Q: What does LDA give for the (010) surface of Fe2Zr3Si4 (space group C2/m) (3.9 Å film)?
A: The DOS within ~0.2 eV of E$_{F}$ is 0.755 states/eV per atom.